At the PET-OMat-S (machine-learned potential) level, W2HfMoSe8 (P1) (remark: doubtful: it includes the strain energy of another functional's geometry) shows an E_mix (ref. WMoSe4 and WHfSe4, both Cm) of 2.536 meV per atom.
According to DFT (PBEsol), Al3GaO6 (Pm) has an average electronic part of the relative permittivity of 3.561 and a long-wavelength refractive index n_∞ averaged over polarisation directions of 1.887.
At the DFT-LDA level, a (111)-oriented RuAg2 surface (Fm-3m) (3.6 Å thick film) (remark: doubtful: it includes the strain energy of another functional's geometry) shows a γ_surf of 1.06 J m⁻².
According to DFT (PBE), a substitutional Bi impurity at the S site (next to 3 Ti) in TiMoS4 (P-6m2) (1 out of 16) (remark: doubtful: it includes the strain energy of another functional's geometry) has a ΔE_sub of 1.46 eV.